Relaxed structures from a DFT study of Cu substituting for Al at the coincidence interface of Al3Sc(111) with N-terminated wurtzite AlN(000-1)

They can include metastable forms and reference structures, such as a clean host or a free molecule. Learned potentials proposed many of the starting structures, and made any amorphous part.

A periodic cell (Al133N52Sc27), relaxed in r2SCAN with the first 42 atoms held:
212
Lattice="11.5584 0 0 -5.7792 10.0099 0 0.4357 -1.8215 26.6868" pbc="T T T"
Al 9.463 2.091 21.524
N 1.896 -0.734 21.646
N 5.02 0.044 21.645
N 8.093 0.797 21.587
N -0.288 1.554 21.588
N 5.932 3.157 21.632
N -2.54 3.924 21.591
N 0.586 4.606 21.641
N 3.678 5.422 21.628
N -1.651 6.96 21.646
N 4.521 8.515 21.634
N 2.839 2.342 21.706
N 6.767 6.238 21.708
N 1.432 7.695 21.701
Al 0.093 -0.245 22.242
Al 3.24 0.523 22.241
Al 6.345 1.363 22.238
Al 4.173 3.673 22.249
Al -1.172 5.153 22.244
Al 1.919 5.875 22.246
Al 4.947 6.727 22.242
Al -3.413 7.491 22.241
Al -0.34 8.261 22.237
Al 8.54 -0.987 22.253
Al 1.031 2.829 22.266
Al 7.252 4.425 22.26
Al 2.216 -0.417 24.783
Al 5.123 -0.433 24.786
Al 5.075 4.538 24.823
Al 2.209 4.629 24.821
Al -2.12 7.066 24.789
Al 3.72 7.064 24.816
Al 8.05 -0.421 24.884
Al 10.939 -0.405 24.853
Al 6.552 2.018 24.858
Al 0.74 2.106 24.886
Sc 3.612 2.074 24.883
Al 7.989 4.525 24.888
Al -0.712 4.599 24.859
Sc 6.587 7.032 24.88
Sc 0.801 7.121 24.885
Sc 9.444 2.069 24.973
Al 3.235 2.216 0.54
Al 1.773 4.748 0.542
Al 4.673 4.711 0.525
Al 0.328 7.238 0.525
Al 6.107 7.209 0.541
Al -3.988 9.74 0.539
Al -1.116 9.732 0.539
Al 1.811 9.73 0.54
Al 4.691 9.737 0.524
Sc 0.366 2.249 0.582
Sc 6.129 2.191 0.58
Al 9.031 2.215 0.578
Al -1.109 4.748 0.58
Al 7.547 4.712 0.579
Sc -2.582 7.238 0.583
Sc 3.231 7.23 0.579
Sc 9.017 0.546 2.919
Al 0.346 0.56 2.929
Sc 3.23 0.555 2.924
Al 6.123 0.551 2.924
Al 4.678 3.05 2.928
Al 1.787 3.063 2.924
Sc 0.343 5.571 2.92
Al 3.227 5.562 2.927
Sc 6.109 5.557 2.919
Al -3.999 8.061 2.924
Al -1.112 8.064 2.929
Al 1.79 8.064 2.926
Al 4.675 8.058 2.926
Al -1.098 3.061 2.953
Al 7.565 3.051 2.952
Al -2.555 5.562 2.954
Al 1.777 1.393 5.296
Al 4.683 1.392 5.295
Al 7.575 1.382 5.306
Al 10.453 1.385 5.309
Al 0.34 3.902 5.308
Sc 3.226 3.894 5.281
Al 6.118 3.893 5.306
Al -1.102 6.393 5.306
Al 1.786 6.396 5.304
Al 4.672 6.394 5.302
Al 7.554 6.387 5.307
Al -2.55 8.888 5.296
Sc 0.346 8.897 5.281
Al 3.232 8.894 5.302
Sc 6.118 8.89 5.284
Sc 9.009 3.891 5.363
Al 4.623 -0.283 7.661
Al 7.527 -0.307 7.682
Al 10.459 -0.255 7.66
Al 1.81 -0.234 7.666
Al 3.256 2.177 7.661
Sc 6.17 2.199 7.674
Al 9.012 2.228 7.73
Sc 0.333 2.276 7.679
Al -1.112 4.723 7.729
Al 1.827 4.704 7.682
Al 4.693 4.707 7.656
Al 7.568 4.717 7.728
Sc -2.593 7.193 7.676
Al 0.317 7.219 7.655
Sc 3.23 7.225 7.697
Al 6.116 7.271 7.683
Al 0.431 0.633 9.916
Al 4.698 2.931 9.906
Al -1.224 8.1 9.908
Al 5.922 0.401 10.03
Al 2.014 2.961 10.034
Sc 0.414 5.478 10.05
Al -4.032 8.305 10.031
Sc 8.899 0.531 10.055
Al 3.293 5.515 10.055
Sc 6.152 5.658 10.05
Al 1.719 8.026 10.053
Al 4.679 8.137 10.059
Al -1.119 3.065 10.202
Al 7.577 3.061 10.187
Al -2.553 5.539 10.192
Sc 3.237 0.55 11.985
Sc 0.144 -0.609 12.339
Sc 3.777 3.804 12.326
Al -3.074 7.44 12.347
Sc 0.002 8.464 12.324
Al 6.209 1.643 12.363
Al 9.718 1.704 12.411
Al 0.799 2.554 12.365
Al 6.779 4.362 12.399
Al -1.014 5.574 12.401
Al 1.916 6.226 12.414
Al 4.753 6.587 12.414
Al 3.019 8.868 12.425
N 3.236 0.547 14.18
N 6.361 1.329 14.301
N 9.452 2.077 14.28
N 0.994 2.854 14.297
N 7.235 4.411 14.267
N -1.202 5.164 14.27
N -3.432 7.47 14.274
N 8.577 -0.979 14.382
N 0.137 -0.262 14.417
N 4.076 3.639 14.394
N 1.89 5.942 14.361
N 5.01 6.697 14.361
N -0.294 8.284 14.391
Al 1.942 -0.74 14.833
Al 4.999 0.068 14.829
Al 2.77 2.314 14.827
Al 5.873 3.128 14.825
Al -2.544 3.881 14.796
Al 0.574 4.644 14.835
Al 6.796 6.209 14.829
Al -1.638 6.987 14.825
Al 8.118 0.81 14.859
Al -0.321 1.549 14.851
Al 3.661 5.435 14.897
Al 1.468 7.742 14.89
Al 4.565 8.483 14.899
N 1.934 -0.742 16.743
N 5.001 0.059 16.74
N 2.781 2.32 16.734
N 5.906 3.129 16.736
N -2.543 3.879 16.74
N 0.568 4.646 16.743
N 6.798 6.202 16.736
N -1.656 6.962 16.735
N 8.129 0.82 16.788
N -0.335 1.58 16.781
N 3.672 5.43 16.792
N 1.455 7.732 16.781
N 4.562 8.49 16.791
Al 8.564 -1.005 17.298
Al 0.137 -0.243 17.258
Al 3.235 0.549 17.308
Al 6.329 1.337 17.278
Al 9.458 2.097 17.325
Al 1.025 2.859 17.282
Al 4.116 3.62 17.27
Al 7.228 4.415 17.272
Al -1.2 5.176 17.27
Al 1.892 5.937 17.307
Al 5.019 6.7 17.308
Al -3.425 7.471 17.293
Al -0.326 8.259 17.271
N 8.545 -1.018 19.196
N 0.137 -0.25 19.168
N 3.232 0.55 19.209
N 6.318 1.332 19.176
N 1.054 2.854 19.183
N 4.129 3.623 19.185
N 7.223 4.435 19.177
N -1.191 5.187 19.171
N 1.892 5.928 19.207
N 5.014 6.708 19.208
N -3.431 7.473 19.2
N -0.325 8.257 19.19
N 9.46 2.095 19.323
Al 1.908 -0.745 19.744
Al 5.004 0.037 19.742
Al 8.044 0.74 19.683
Al -0.216 1.538 19.68
Al 5.905 3.137 19.737
Al -2.566 3.994 19.688
Al 0.579 4.638 19.747
Al 3.678 5.419 19.732
Al -1.649 6.976 19.74
Al 4.554 8.502 19.737
Al 2.825 2.347 19.773
Al 6.776 6.223 19.774
Al 1.436 7.707 19.765

A periodic cell (Al132CuN52Sc27), relaxed in r2SCAN with the first 42 atoms held:
212
Lattice="11.5584 0 0 -5.7792 10.0099 0 0.4357 -1.8215 26.6868" pbc="T T T"
Al 9.463 2.091 21.524
N 1.896 -0.734 21.646
N 5.02 0.044 21.645
N 8.093 0.797 21.587
N -0.288 1.554 21.588
N 5.932 3.157 21.632
N -2.54 3.924 21.591
N 0.586 4.606 21.641
N 3.678 5.422 21.628
N -1.651 6.96 21.646
N 4.521 8.515 21.634
N 2.839 2.342 21.706
N 6.767 6.238 21.708
N 1.432 7.695 21.701
Al 0.093 -0.245 22.242
Al 3.24 0.523 22.241
Al 6.345 1.363 22.238
Al 4.173 3.673 22.249
Al -1.172 5.153 22.244
Al 1.919 5.875 22.246
Al 4.947 6.727 22.242
Al -3.413 7.491 22.241
Al -0.34 8.261 22.237
Al 8.54 -0.987 22.253
Al 1.031 2.829 22.266
Al 7.252 4.425 22.26
Al 2.216 -0.417 24.783
Al 5.123 -0.433 24.786
Al 5.075 4.538 24.823
Al 2.209 4.629 24.821
Al -2.12 7.066 24.789
Al 3.72 7.064 24.816
Al 8.05 -0.421 24.884
Al 10.939 -0.405 24.853
Al 6.552 2.018 24.858
Al 0.74 2.106 24.886
Sc 3.612 2.074 24.883
Al 7.989 4.525 24.888
Al -0.712 4.599 24.859
Sc 6.587 7.032 24.88
Sc 0.801 7.121 24.885
Sc 9.444 2.069 24.973
Al 3.239 2.212 0.541
Al 1.776 4.745 0.544
Al 4.678 4.708 0.526
Al 0.331 7.233 0.525
Al 6.11 7.205 0.544
Al -3.986 9.736 0.541
Al -1.112 9.727 0.54
Al 1.816 9.726 0.541
Al 4.694 9.733 0.525
Sc 0.37 2.244 0.583
Sc 6.133 2.186 0.582
Al 9.034 2.21 0.578
Al -1.106 4.744 0.581
Al 7.551 4.708 0.58
Sc -2.579 7.234 0.584
Sc 3.234 7.226 0.582
Al 0.353 0.55 2.933
Sc 3.236 0.548 2.924
Al 6.13 0.541 2.928
Sc 9.024 0.539 2.924
Al 4.682 3.043 2.929
Al 1.794 3.055 2.929
Sc 6.114 5.549 2.926
Sc 0.351 5.563 2.923
Al 3.234 5.557 2.934
Al -3.997 8.055 2.929
Al -1.105 8.057 2.931
Al 1.797 8.056 2.932
Al 4.682 8.051 2.932
Al 7.574 3.044 2.951
Al -1.095 3.055 2.951
Al -2.549 5.554 2.953
Al 1.796 1.375 5.306
Al 4.691 1.378 5.296
Al 7.584 1.363 5.307
Al 10.462 1.369 5.312
Al 0.357 3.895 5.307
Sc 3.238 3.883 5.284
Al 6.124 3.885 5.312
Sc 9.018 3.882 5.346
Al -1.085 6.379 5.306
Al 1.794 6.387 5.317
Al 4.684 6.386 5.319
Al 7.554 6.379 5.309
Al -2.544 8.878 5.298
Sc 0.351 8.881 5.285
Al 3.243 8.881 5.309
Sc 6.131 8.882 5.296
Al 1.841 -0.295 7.743
Al 4.626 -0.304 7.654
Al 7.548 -0.318 7.687
Al 10.462 -0.261 7.662
Al 3.264 2.157 7.662
Sc 6.176 2.179 7.672
Al 9.026 2.201 7.716
Sc 0.354 2.255 7.664
Al -1.087 4.719 7.724
Al 1.831 4.698 7.694
Al 4.706 4.697 7.677
Al 7.557 4.713 7.72
Sc -2.576 7.167 7.651
Al 0.315 7.211 7.691
Sc 3.244 7.218 7.708
Al 6.149 7.278 7.738
Al 0.517 0.597 9.893
Al 4.719 2.86 9.922
Al 5.922 0.341 10.019
Al 2.032 2.973 10.031
Al 1.725 7.998 10.04
Al -1.513 8.195 9.982
Al 4.755 8.162 10.043
Cu -4.127 8.304 10.008
Sc 8.915 0.533 10.099
Al -1.069 3.012 10.132
Al 7.579 3.043 10.14
Sc 0.389 5.476 10.107
Al 3.32 5.519 10.052
Al -2.547 5.591 10.143
Sc 6.172 5.613 10.111
Sc 3.226 0.581 11.953
Al -3.358 7.4 12.226
Sc 0.004 -0.454 12.326
Al 6.36 1.56 12.33
Al 0.796 2.725 12.349
Sc 3.843 3.849 12.293
Sc -0.004 8.386 12.264
Al 9.336 2.218 12.441
Al 7.429 4.45 12.43
Al -1.27 4.942 12.425
Al 1.942 6.208 12.427
Al 4.782 6.657 12.424
Al 2.964 8.858 12.449
N 3.232 0.555 14.149
N -3.433 7.462 14.21
N 6.366 1.35 14.281
N 0.974 2.865 14.295
N -1.205 5.169 14.343
N -0.316 8.27 14.332
N 8.564 -0.976 14.405
N 0.117 -0.23 14.394
N 9.442 2.078 14.371
N 4.098 3.646 14.356
N 7.234 4.419 14.35
N 1.892 5.944 14.371
N 5.006 6.707 14.37
Al 1.932 -0.736 14.786
Al 4.996 0.067 14.79
Al 2.771 2.325 14.795
Al 5.884 3.144 14.838
Al 6.786 6.214 14.834
Al -1.651 6.98 14.811
Al 8.119 0.809 14.882
Al -0.341 1.568 14.875
Al -2.547 3.886 14.867
Al 0.57 4.663 14.851
Al 3.666 5.44 14.895
Al 1.452 7.743 14.879
Al 4.555 8.494 14.896
N 1.928 -0.74 16.71
N 5.001 0.059 16.712
N 2.781 2.328 16.712
N 5.898 3.129 16.746
N 6.796 6.218 16.742
N -1.664 6.974 16.728
N 8.117 0.819 16.808
N -0.333 1.583 16.799
N -2.545 3.884 16.798
N 0.572 4.65 16.758
N 3.673 5.43 16.79
N 1.442 7.734 16.775
N 4.56 8.498 16.79
Al 8.556 -1.006 17.295
Al 0.139 -0.24 17.257
Al 3.232 0.551 17.283
Al 6.319 1.337 17.281
Al 9.454 2.095 17.338
Al 1.03 2.862 17.285
Al 4.112 3.621 17.274
Al 7.22 4.424 17.278
Al -1.199 5.187 17.275
Al 1.892 5.942 17.306
Al 5.017 6.707 17.306
Al -3.428 7.482 17.291
Al -0.334 8.265 17.27
N 8.543 -1.02 19.196
N 0.14 -0.25 19.168
N 3.229 0.551 19.193
N 6.311 1.332 19.179
N 1.057 2.856 19.186
N 4.124 3.624 19.187
N 7.215 4.441 19.184
N -1.189 5.196 19.178
N 1.893 5.933 19.207
N 5.011 6.711 19.208
N -3.432 7.479 19.2
N -0.328 8.261 19.189
N 9.46 2.093 19.333
Al 1.908 -0.742 19.743
Al 4.999 0.039 19.742
Al 8.041 0.74 19.681
Al -0.215 1.539 19.679
Al 5.901 3.139 19.737
Al -2.567 3.997 19.682
Al 0.58 4.642 19.745
Al 3.676 5.422 19.732
Al -1.65 6.98 19.741
Al 4.552 8.503 19.735
Al 2.824 2.346 19.771
Al 6.773 6.227 19.773
Al 1.434 7.709 19.764

A periodic cell (Al132CuN52Sc27), relaxed in r2SCAN with the first 42 atoms held:
212
Lattice="11.5584 0 0 -5.7792 10.0099 0 0.4357 -1.8215 26.6868" pbc="T T T"
Al 9.463 2.091 21.524
N 1.896 -0.734 21.646
N 5.02 0.044 21.645
N 8.093 0.797 21.587
N -0.288 1.554 21.588
N 5.932 3.157 21.632
N -2.54 3.924 21.591
N 0.586 4.606 21.641
N 3.678 5.422 21.628
N -1.651 6.96 21.646
N 4.521 8.515 21.634
N 2.839 2.342 21.706
N 6.767 6.238 21.708
N 1.432 7.695 21.701
Al 0.093 -0.245 22.242
Al 3.24 0.523 22.241
Al 6.345 1.363 22.238
Al 4.173 3.673 22.249
Al -1.172 5.153 22.244
Al 1.919 5.875 22.246
Al 4.947 6.727 22.242
Al -3.413 7.491 22.241
Al -0.34 8.261 22.237
Al 8.54 -0.987 22.253
Al 1.031 2.829 22.266
Al 7.252 4.425 22.26
Al 2.216 -0.417 24.783
Al 5.123 -0.433 24.786
Al 5.075 4.538 24.823
Al 2.209 4.629 24.821
Al -2.12 7.066 24.789
Al 3.72 7.064 24.816
Al 8.05 -0.421 24.884
Al 10.939 -0.405 24.853
Al 6.552 2.018 24.858
Al 0.74 2.106 24.886
Sc 3.612 2.074 24.883
Al 7.989 4.525 24.888
Al -0.712 4.599 24.859
Sc 6.587 7.032 24.88
Sc 0.801 7.121 24.885
Sc 9.444 2.069 24.973
Al 3.238 2.221 0.541
Al 4.676 4.717 0.524
Al 1.774 4.755 0.543
Al 0.331 7.243 0.527
Al 6.109 7.213 0.544
Al -3.986 9.745 0.54
Al -1.112 9.736 0.541
Al 1.814 9.734 0.543
Al 4.692 9.743 0.525
Sc 6.131 2.195 0.58
Al 9.032 2.22 0.58
Sc 0.368 2.254 0.584
Al 7.549 4.716 0.579
Al -1.106 4.753 0.58
Sc -2.579 7.243 0.585
Sc 3.234 7.235 0.581
Al 0.35 0.567 2.93
Sc 3.235 0.565 2.924
Al 6.128 0.557 2.928
Sc 9.022 0.555 2.925
Al 1.793 3.074 2.926
Al 4.682 3.059 2.93
Sc 0.347 5.58 2.924
Al 3.231 5.573 2.932
Sc 6.113 5.567 2.923
Al -3.995 8.071 2.93
Al -1.105 8.076 2.933
Al 1.793 8.074 2.933
Al 4.677 8.066 2.933
Al -1.097 3.072 2.952
Al 7.57 3.06 2.951
Al -2.552 5.568 2.951
Al 1.786 1.407 5.296
Al 4.69 1.403 5.297
Al 7.582 1.387 5.306
Al 10.457 1.394 5.314
Al 0.352 3.92 5.308
Sc 3.238 3.907 5.284
Al 6.124 3.916 5.306
Sc 9.013 3.903 5.346
Al -1.092 6.41 5.31
Al 1.791 6.412 5.309
Al 4.677 6.405 5.315
Al 7.553 6.405 5.308
Al -2.543 8.913 5.307
Sc 0.347 8.913 5.295
Al 3.232 8.909 5.318
Sc 6.122 8.906 5.286
Sc 6.185 2.228 7.647
Al 7.506 -0.283 7.735
Al 1.824 -0.218 7.667
Al 4.659 -0.225 7.741
Al 10.462 -0.241 7.678
Al 3.272 2.192 7.651
Al 9.021 2.219 7.717
Sc 0.348 2.29 7.675
Al -1.095 4.748 7.717
Al 1.824 4.727 7.686
Al 4.701 4.707 7.692
Al 7.559 4.74 7.723
Sc -2.587 7.221 7.664
Al 0.32 7.223 7.66
Sc 3.23 7.24 7.707
Al 6.118 7.277 7.695
Al 0.483 0.687 9.928
Al -1.239 8.196 9.892
Cu 5.976 0.317 10.008
Al 4.76 2.63 9.976
Al 2.068 2.99 10.02
Al 3.311 5.536 10.042
Al 1.661 8.075 10.038
Al -4.051 8.316 10.029
Sc 8.932 0.567 10.11
Al 7.531 3.034 10.138
Al -1.107 3.071 10.148
Sc 0.401 5.487 10.096
Al -2.532 5.605 10.13
Sc 6.166 5.638 10.107
Al 4.665 8.159 10.055
Sc 3.215 0.531 11.953
Al 6.384 1.428 12.24
Sc 0.068 -0.565 12.305
Al 0.794 2.719 12.328
Sc 3.85 3.841 12.265
Al -3.222 7.353 12.333
Sc -0.056 8.279 12.312
Al 9.313 2.218 12.437
Al 7.451 4.45 12.424
Al -1.27 4.986 12.434
Al 1.953 6.189 12.435
Al 4.76 6.622 12.427
Al 2.948 8.862 12.435
N 3.231 0.54 14.149
N 6.366 1.33 14.235
N 0.973 2.848 14.276
N 4.1 3.628 14.333
N 7.232 4.405 14.342
N -3.429 7.445 14.273
N 0.12 -0.246 14.377
N 9.445 2.072 14.36
N -1.198 5.156 14.361
N 1.893 5.93 14.382
N 5.007 6.697 14.371
N -0.312 8.252 14.37
N 2.789 9.022 14.391
Al 1.931 -0.745 14.8
Al 4.999 0.059 14.785
Al 2.772 2.312 14.786
Al 5.886 3.119 14.813
Al 6.781 6.197 14.847
Al -1.643 6.96 14.848
Al 8.116 0.799 14.864
Al -0.34 1.55 14.861
Al -2.547 3.876 14.866
Al 0.574 4.646 14.855
Al 3.669 5.421 14.886
Al 1.463 7.728 14.889
Al 4.558 8.485 14.895
N 1.927 -0.745 16.72
N 5.003 0.054 16.71
N 2.781 2.32 16.705
N 5.899 3.114 16.729
N 8.116 0.811 16.795
N -0.332 1.573 16.79
N -2.546 3.874 16.797
N 0.575 4.636 16.76
N 3.677 5.417 16.785
N 6.793 6.204 16.751
N -1.66 6.962 16.753
N 1.45 7.726 16.781
N 4.562 8.492 16.788
Al 8.559 -1.01 17.296
Al 0.139 -0.247 17.261
Al 3.234 0.546 17.283
Al 6.321 1.329 17.278
Al 9.454 2.086 17.332
Al 1.031 2.851 17.284
Al 4.115 3.61 17.269
Al 7.218 4.41 17.277
Al -1.196 5.173 17.28
Al 1.896 5.93 17.304
Al 5.015 6.698 17.306
Al -3.43 7.473 17.294
Al -0.329 8.259 17.271
N 8.545 -1.022 19.196
N 0.139 -0.254 19.17
N 3.232 0.547 19.193
N 6.313 1.328 19.177
N 1.058 2.849 19.186
N 4.126 3.618 19.183
N 7.214 4.433 19.183
N -1.187 5.188 19.181
N 1.895 5.927 19.206
N 5.009 6.707 19.208
N -3.433 7.474 19.203
N -0.325 8.259 19.19
N 9.46 2.087 19.33
Al 1.909 -0.745 19.743
Al 5.001 0.035 19.742
Al 8.042 0.737 19.682
Al -0.216 1.535 19.68
Al 5.902 3.134 19.738
Al -2.567 3.991 19.681
Al 0.582 4.636 19.745
Al 3.677 5.416 19.731
Al -1.649 6.976 19.739
Al 4.552 8.499 19.736
Al 2.826 2.341 19.771
Al 6.773 6.222 19.772
Al 1.436 7.705 19.763

A periodic cell (Al132CuN52Sc27), relaxed in r2SCAN with the first 42 atoms held:
212
Lattice="11.5584 0 0 -5.7792 10.0099 0 0.4357 -1.8215 26.6868" pbc="T T T"
Al 9.463 2.091 21.524
N 1.896 -0.734 21.646
N 5.02 0.044 21.645
N 8.093 0.797 21.587
N -0.288 1.554 21.588
N 5.932 3.157 21.632
N -2.54 3.924 21.591
N 0.586 4.606 21.641
N 3.678 5.422 21.628
N -1.651 6.96 21.646
N 4.521 8.515 21.634
N 2.839 2.342 21.706
N 6.767 6.238 21.708
N 1.432 7.695 21.701
Al 0.093 -0.245 22.242
Al 3.24 0.523 22.241
Al 6.345 1.363 22.238
Al 4.173 3.673 22.249
Al -1.172 5.153 22.244
Al 1.919 5.875 22.246
Al 4.947 6.727 22.242
Al -3.413 7.491 22.241
Al -0.34 8.261 22.237
Al 8.54 -0.987 22.253
Al 1.031 2.829 22.266
Al 7.252 4.425 22.26
Al 2.216 -0.417 24.783
Al 5.123 -0.433 24.786
Al 5.075 4.538 24.823
Al 2.209 4.629 24.821
Al -2.12 7.066 24.789
Al 3.72 7.064 24.816
Al 8.05 -0.421 24.884
Al 10.939 -0.405 24.853
Al 6.552 2.018 24.858
Al 0.74 2.106 24.886
Sc 3.612 2.074 24.883
Al 7.989 4.525 24.888
Al -0.712 4.599 24.859
Sc 6.587 7.032 24.88
Sc 0.801 7.121 24.885
Sc 9.444 2.069 24.973
Al 3.242 2.22 0.54
Al 4.68 4.715 0.524
Al 1.779 4.753 0.542
Al 0.334 7.241 0.524
Al 6.114 7.213 0.543
Al -3.982 9.744 0.539
Al -1.109 9.735 0.539
Al 1.819 9.734 0.54
Al 4.697 9.742 0.524
Sc 6.136 2.195 0.581
Al 9.038 2.219 0.579
Sc 0.372 2.252 0.584
Al 7.554 4.716 0.579
Al -1.102 4.753 0.579
Sc -2.576 7.242 0.583
Sc 3.238 7.234 0.581
Al 0.358 0.565 2.932
Sc 3.242 0.565 2.921
Al 6.136 0.555 2.922
Sc 9.031 0.554 2.924
Al 1.797 3.07 2.925
Al 4.689 3.058 2.925
Al 7.581 3.06 2.95
Sc 0.357 5.577 2.921
Al 3.239 5.57 2.928
Sc 6.119 5.563 2.921
Al -3.989 8.068 2.927
Al -1.1 8.071 2.927
Al 1.803 8.071 2.927
Al 4.687 8.066 2.931
Al -1.089 3.071 2.953
Al -2.544 5.568 2.952
Al 1.796 1.4 5.301
Al 4.701 1.401 5.288
Al 7.595 1.386 5.302
Al 10.47 1.391 5.316
Al 0.361 3.917 5.313
Sc 3.244 3.903 5.275
Al 6.133 3.909 5.307
Al -1.08 6.405 5.302
Al 1.805 6.407 5.306
Al 4.69 6.404 5.309
Al 7.568 6.402 5.303
Al -2.533 8.899 5.292
Sc 0.364 8.905 5.275
Al 3.252 8.903 5.308
Sc 6.139 8.901 5.294
Sc 9.025 3.904 5.354
Al 4.648 -0.269 7.644
Sc -2.567 7.206 7.649
Al 7.56 -0.295 7.679
Al 1.838 -0.238 7.697
Al 10.48 -0.246 7.67
Al 3.274 2.188 7.651
Sc 6.188 2.21 7.655
Al 9.034 2.217 7.716
Sc 0.356 2.278 7.679
Al -1.085 4.746 7.736
Al 1.835 4.719 7.69
Al 4.707 4.714 7.666
Al 7.574 4.738 7.729
Al 0.34 7.224 7.657
Sc 3.258 7.234 7.7
Al 6.149 7.279 7.708
Al 0.49 0.666 9.947
Al 4.725 2.892 9.904
Al -1.225 8.149 9.883
Al 5.976 0.404 10.002
Al 2.043 2.998 10.023
Al 1.748 8.023 10.028
Al 4.71 8.159 10.047
Sc 8.936 0.551 10.098
Al -1.101 3.058 10.136
Al 7.582 3.068 10.142
Sc 0.386 5.507 10.118
Al 3.318 5.532 10.056
Sc 6.163 5.635 10.09
Al -3.946 8.269 10.133
Al -2.561 5.689 10.241
Sc 3.255 0.603 11.949
Sc 0.125 -0.61 12.331
Al 6.349 1.593 12.338
Al 0.801 2.719 12.34
Sc 3.854 3.84 12.301
Cu -3.723 7.107 12.297
Sc 0.066 8.44 12.265
Al 9.314 2.216 12.442
Al 7.398 4.487 12.449
Al -1.263 4.887 12.429
Al 1.956 6.211 12.428
Al 4.825 6.625 12.443
Al 3.019 8.858 12.449
N 3.226 0.54 14.14
N 6.361 1.339 14.282
N 0.968 2.848 14.282
N -1.21 5.158 14.332
N -3.448 7.451 14.306
N -0.321 8.259 14.314
N 8.566 -0.984 14.4
N 0.124 -0.244 14.387
N 9.441 2.067 14.366
N 4.093 3.635 14.361
N 7.225 4.404 14.368
N 1.891 5.935 14.365
N 5 6.693 14.389
Al 1.94 -0.768 14.807
Al 4.989 0.053 14.789
Al 2.766 2.308 14.793
Al 5.879 3.134 14.847
Al 0.565 4.653 14.845
Al -1.676 6.974 14.801
Al 8.117 0.8 14.88
Al -0.342 1.546 14.868
Al -2.553 3.876 14.871
Al 3.661 5.43 14.902
Al 6.791 6.212 14.857
Al 1.448 7.734 14.877
Al 4.559 8.486 14.9
N 1.925 -0.739 16.73
N 4.996 0.049 16.711
N 2.777 2.319 16.711
N -1.658 6.964 16.732
N 8.115 0.812 16.807
N -0.336 1.575 16.795
N 5.892 3.117 16.753
N -2.547 3.876 16.8
N 0.569 4.641 16.752
N 3.666 5.421 16.796
N 6.784 6.201 16.768
N 1.44 7.728 16.771
N 4.559 8.493 16.794
Al 8.555 -1.012 17.295
Al 0.138 -0.246 17.264
Al 3.229 0.545 17.289
Al 6.316 1.326 17.281
Al 9.452 2.088 17.337
Al 1.026 2.854 17.283
Al 4.106 3.612 17.276
Al 7.215 4.414 17.285
Al -1.2 5.181 17.274
Al 1.886 5.934 17.305
Al 5.012 6.699 17.312
Al -3.43 7.472 17.282
Al -0.338 8.254 17.27
N 8.541 -1.024 19.196
N 0.136 -0.253 19.173
N 3.23 0.549 19.198
N 6.31 1.326 19.18
N 1.055 2.852 19.186
N 4.122 3.62 19.189
N 7.215 4.432 19.19
N -1.189 5.19 19.179
N 1.889 5.929 19.207
N 5.005 6.708 19.213
N -3.432 7.474 19.199
N -0.329 8.258 19.19
N 9.459 2.088 19.334
Al 1.908 -0.747 19.74
Al 4.999 0.035 19.743
Al 8.04 0.736 19.681
Al -0.217 1.535 19.679
Al 5.9 3.134 19.737
Al -2.568 3.993 19.681
Al 0.578 4.637 19.745
Al 3.673 5.418 19.732
Al -1.652 6.976 19.738
Al 4.55 8.499 19.736
Al 2.823 2.343 19.772
Al 6.773 6.223 19.769
Al 1.432 7.706 19.764
